Simulation summary

At the r2SCAN+SOC level, Pt_Ir in Ir₃Ru₃V₂ (P6̄m2, #187) (substitution level 1/9) (remark: doubtful: it includes the strain energy of another functional's geometry) shows a substitution energy of -0.02 eV.
At the vdW-DF2 level, a (101̄0) thin film of GaNi₂La (thickness: approx. 11 Å, indexing: ordered cell) shows a computed band gap of 0.00 eV.